First-principles data

When an O atom (bonded to 1 In and 2 Ga; 3.59 Å from the defect) at an O vacancy with one H 2.1 Å away (charge -1; as H on metal; the missing O was bonded to 1 In and 2 Ga; the metals nearest to the vacant site are Ga at 1.6 Å, Ga at 1.6 Å, In at 2.3 Å, Ga at 3.5 Å and Ga at 3.8 Å) in a-InGaZnO (In:Ga:Zn = 2:3:1) is calculated with r2SCAN (remark: such values missed their lab check; a learned potential made the glass; metals trap two of the electrons, and in HSE06 such forms are almost never as stable as charge +1), the ¹⁷O QCC (C_Q) is 4.84 MHz and the EFG tensor asymmetry is 0.51.

We ran PBE0-D3(BJ)/SMD//B3LYP-D4 with 12 explicit outer waters on the acid ionization of [Fe(C3H4N2)2(H2O)4]³⁺ in water to H⁺ and the conjugate base [Fe(C3H4N2)2(OH)(H2O)3]²⁺ (ligand, in any protonation state: pyrazole) (remark: the same calculation in ωB97M-V/SMD missed its lab check; the method's mean absolute error on like measurements is 2.2 log units) and found that its −log Ka at 25 °C is 0.8.

When the ligand transfer F* + SiHCl(CH3)2 → Cl* + SiHF(CH3)2, which hands Cl to a top Pb atom (originally bonded to 7 F) on β-PbF2(111) (1.35 nm² cell) is calculated with transition-state theory on ωB97M-V//r²SCAN+rVV10 (remark: r2SCAN+rVV10 missed its lab check on barriers), the log10 of the reaction rate per free site (s⁻¹) from the gas at 1 Torr and 150 °C is -0.6, the log10 of the reaction rate per free site (s⁻¹) from the gas at 1 Torr and 250 °C is -0.4, the log10 of the reaction rate per free site (s⁻¹) from the gas at 1 Torr and 350 °C is -0.3, the log10 of the rate constant (s⁻¹) from the adsorbed state at 150 °C is 6.0, the log10 of the rate constant (s⁻¹) from the adsorbed state at 250 °C is 7.0 and the log10 of the rate constant (s⁻¹) from the adsorbed state at 350 °C is 7.8.

We ran HSE06 ΔSCF on r²SCAN+rVV10 geometries on a C atom (bonded to 3 H and Ga; one of 3 alike) of intact adsorbed GaMe3 on clean anatase TiO2(101) surface (0.86 nm⁻² coverage) (remark: not checked against measurements) and found that its C 1s XPS chemical shift vs. gas-phase Ga(CH3)3 (C bonded to 3 H and Ga) is -1.22 eV.

When gaseous AlCl2(SMe) (name: dichloro(methanethiolato)aluminium) is calculated with G0W0@ωB97X-D3(BJ)//ωB97X-D3(BJ), the ionization energy of occupied level 1, counted from the highest, degenerate levels grouped is 9.9 eV.

We ran r2SCAN on a Zn atom (bonded to 4 O; 3.54 Å from the defect) at interstitial H (charge +1; as a hydroxyl; nearest metals Zn at 2.3 Å, Ga at 2.4 Å, Ga at 2.9 Å, Zn at 3.0 Å and Ga at 3.1 Å) in amorphous Ga-Zn oxide (Ga:Zn = 2:1) (remark: not checked against measurements; a learned potential made the glass; includes a lasting rearrangement of the glass; without the cell's charged background, about 0.2 eV higher per unit of positive charge; with the core hole its sign may differ) and found that its initial-state chemical shift of the Zn 1s binding energy from its mean in the defect-free film is 0.86 eV and its initial-state ΔBE(Zn 1s) vs. the same atom without the defect is 0.02 eV.

We ran RPBE//rev-vdW-DF2 on SiH4* → SiH3* + H* on O-precovered, Si-terminated tetragonal WSi2(112) (14.5 O/nm²) (simulation cell of 1.24 nm² in the surface plane) (remark: the layer has a lower arrangement that the search missed; the barrier may be too high, as the path starts above the reactants' lowest state; the surface itself rearranges; the layer rearranges into a higher form than its reference, and a lower one may exist; may include a further rebuilding of the surface; it binds differently on the clean surface) and found that its TS energy shift, covered minus clean surface, gas-referenced is 1.95 eV.

We ran HSE06 on Be on Al's site next to a vacancy of Al in wurtzite AlN (P63mc) (charge -1, spin 3/2, about Cs symmetry, nucleus: Al with 4 N at 1.87 to 1.89 Å, 5.02 Å from the atom with the most spin) (remark: a state with opposed spins is lower; the ground state is unsure) and found that its atomic spin population (Voronoi partitioning) is 0.004 electrons, its atomic s spin population ρs (PAW sphere) is -0.003 electrons, its p-orbital spin population in the atom's PAW sphere is -0.004 electrons and its d-orbital spin population in the atom's PAW sphere is 0.005 electrons.

When Ta replacing W in trigonal W2C (tungsten hemicarbide) (P-31m, no. 162) (Δμi ≤ 0 and vacancy E_f ≥ 0 as the only bounds on the rich limits, no limits from other compounds) is calculated with RPBE on r²SCAN geometries (remark: not checked against measurements), the solution energy of Ta under W-rich conditions, relative to bulk Ta is -1.07 eV and the solution energy of Ta under C-rich conditions, relative to bulk Ta is -1.12 eV.

We ran r²SCAN ΔSCF on r²SCAN+rVV10 geometries on a surface Ag atom (bonded to 9 Ag, and to Mo of the adsorbate; 0.1 Å below the adsorbate-free surface's top heavy atom) beside the adsorbed product of the step MoO2Cl2 → MoO2Cl* + Cl* on clean Ag(111) (0.87 nm⁻² coverage) (remark: its lab check passed, but had no case like this; the product may have lower forms) and found that its Ag 3d5/2 BE (vs. EF, one-point calibration to experiment) is 368.36 eV, its Ag 3d5/2 CLS relative to the substrate component is 0.04 eV, its Ag 3d5/2 CLS in the initial-state approximation, relative to the substrate peak is 0.19 eV and its Ag 3d5/2 final-state shift vs. the substrate line is -0.15 eV.

We ran HISS + one-dimensional multiphonon theory with HSE06 coupling on a complex of a Si vacancy defect and Mg replacing Si in 4H-carborundum (P63mc, no. 186) (Si(k) and Si(k) sites, total magnetization 1 μ_B (q = -1) and 2 μ_B (q = -2), metastable structure at q = -2) (remark: the same atoms are lower as another defect; may be a broken-symmetry spin state; the spin is unsure; the pair isn't bound at some charges; other routes probably dominate; such values missed their lab check badly, and real capture can be far faster) and found that its σn(T = 300 K) for direct multiphonon capture of an electron at a defect of charge -1 is 1.9e-23 cm².

When C substituting for O, with H added, near the a-Al2O3/a-InGaZnO4 interface (3.5 angstroms inside the InGaZnO4 (amorphous) from interface 2) is calculated with r2SCAN (remark: one site in one model; one charge is only metastable; the glass itself may hold the carrier; includes a wider rearrangement of the stack; an unsure charge correction; the same calculation in HSE06 missed its lab check), the defect level (+3/+2) above EV of a-InGaZnO4 is 1.91 eV.

We ran HSE06 on S on O's site in monoclinic ZrO2 (P21/c) (charge +1, spin 1/2, on the O site with 3 Zr at a mean 2.09 Å, about C1 symmetry, nucleus: Zr with 6 O at 2.06 to 2.27 Å and 1 S at 2.45 Å, 2.45 Å from the atom with the most spin) (remark: this charge is never the stable one) and found that its atomic spin population (Voronoi partitioning) is 0.012 electrons, its atomic s spin population ρs (PAW sphere) is 0.001 electrons, its p-orbital spin population in the atom's PAW sphere is 0.001 electrons and its d-orbital spin population in the atom's PAW sphere is 0.005 electrons.

When a Ge dangling bond (backed by two Si and one Ge) near the interface of SiO2 on relaxed Si0.5Ge0.5(001) (0.5 Å into the Si0.5Ge0.5 from interface 2, total charge -1, reaction: Ge-H + H in a bond of the channel → bare Ge + H2) is calculated with r²SCAN + harmonic transition-state theory (remark: one path at one site in one model; the bonds that change differ from those named; may include a change elsewhere in the stack; only H's modes are counted; no tunnelling; the same calculation in HSE06 missed its lab check), the deuterium kinetic isotope effect (kH/kD) on the forward rate constant at 125 °C is 3.2, the deuterium kinetic isotope effect (kH/kD) on the forward rate constant at 400 °C is 2.1, the hydrogen/deuterium rate ratio of the back reaction at 125 °C is 2.8 and the hydrogen/deuterium rate ratio of the back reaction at 400 °C is 2.4.

When the gas-phase oxidative addition Rh(C2H4)2(acac) + PH3 → RhH(C2H4)2(acac)(PH2) (acac: acetylacetonate) is calculated with PBE0-D3(BJ)//ωB97X-D3(BJ) (remark: the same calculation in ωB97M-V missed its lab check on transition metals' reaction enthalpies), the molar reaction enthalpy ΔrH at T = 298 K is 19.6 kJ/mol.

When the reaction of H2SO5 with SiH2-Si in aqueous solution (Si-Si bond oxidation, (100)-like edge of a Si10 cage cluster capped with H) (3 extra waters included explicitly, relative to the preassociated etchant at 1 M, single-step oxidation path) is calculated with PBE0-D3(BJ)/SMD//B3LYP-D4 (remark: this method missed its lab check), the free energy of the pre-reaction complex with respect to the isolated reactants at 25 °C is 31.5 kJ/mol, the relative Gibbs energy of the TS referenced to separated reactants (2 Si-O bonds formed, Si-Si bond broken, O-O bond broken, 2 H transferred, 25 °C) is 125.8 kJ/mol and the G_rel of the product complex (25 °C, reference: infinitely separated reactants) is -416.8 kJ/mol.